Simulation summary

Task: estimate the r2SCAN+rVV10, against HSE06's band edges result for interstitial Cu in AlS [No. 160].
Answer: defect's donor level, below the conduction-band bottom 0.43 eV and defect's deepest level, from the nearer band edge 0.43 eV

Task: estimate the r2SCAN meta-GGA result for Ga4TiO8 [No. 12].
Answer: density 5.18 g/cm³, energy above competing phases 5 meV/atom and cohesive energy 5.31 eV/atom

Task: estimate the r2SCAN meta-GGA result for Ba3Y4O9 [R32].
Answer: elongation of the equilibrium shape 1.05, flatness of the equilibrium shape 1, share of the equilibrium shape on its main form of face 49 %, mean surface energy of the equilibrium shape 0.95 J/m², formation energy of a 5 nm particle -3.326 eV per atom and sphericity of the equilibrium shape 0.92

When Y2CdS4 (Fd-3m) is measured, the density is 3.94 g/cm³ (spinel, X-ray density).
Q: What does r2SCAN+rVV10 give for spinel Y2CdS4?
A: The density is 3.95 g/cm³, the energy above competing phases is 6 meV/atom and the cohesive energy is 5.14 eV/atom.

Q: What does r2SCAN meta-GGA give for a (20-1) slab of La16RuO16Se3S8 [No. 8]?
A: The surface energy is 0.80 J/m².

Task: estimate the the study of a defect (r2SCAN, against HSE06's band edges) result for a Sb-for-Sn substitution in Ti2SnO6 [No. 162].
Answer: defect's formation energy in mid-gap, under the growth that favours it -1.05 eV

Experimentally, Mn5Si3 (P63/mcm) has a formation enthalpy of -231 kJ/mol (298 K).
Task: estimate the r2SCAN meta-GGA result for hexagonal Mn5Si3 [P63/mcm].
Answer: energy of formation -0.37 eV per atom

Task: estimate the HSE06+D3 result for Te4O9 [No. 148].
Answer: energy of formation -0.97 eV per atom

Q: What does HSE06 hybrid DFT give for Cd2ZnTe3 [No. 9]?
A: The computed least direct gap is 1.69 eV and the computed band gap with spin-orbit coupling is 1.39 eV.

Task: estimate the HSEsol result for Na5YO4 [No. 61].
Answer: energy of formation -1.87 eV per atom

Task: estimate the HSE06+D3 result for Cd4OS3 [No. 31].
Answer: energy of formation -0.80 eV per atom

Task: estimate the r2SCAN meta-GGA result for TiNb4Mo3 [P4mm].
Answer: density 8.74 g/cm³, energy above competing phases 38 meV/atom, cohesive energy 5.98 eV/atom and states at Fermi level 1.09 per eV per atom

Q: What does the study of a defect in HSE06 (with r2SCAN+rVV10's lattice and size correction) give for a Ti-for-Zn substitution in MgZn2Te3 [No. 9]?
A: The defect's donor level by HSE06, below the conduction-band bottom is 1.71 eV and the defect's deepest level by HSE06, from the nearer band edge is 0.87 eV.

Q: What does r2SCAN meta-GGA give for Dy3Rh8Sb4 [Fm-3m]?
A: The energy of formation is -0.79 eV per atom.

Q: What does r2SCAN meta-GGA give for an isolated Rh solute atom in W15RhC16 [No. 42]?
A: The heat of solution of the dopant is 1.83 eV, the heat of solution of the dopant at saturation is 2.09 eV, the change of volume by one atom of the dopant is -0.9 Å³ and the binding energy of the dopant with a vacancy is 0.98 eV.

Q: What does HSE06, as a correction to r2SCAN give for a (100) slab of Sr3Al2O6 [No. 139]?
A: The ionisation energy by HSE06 is 4.67 eV and the electron affinity by HSE06 is 0.99 eV.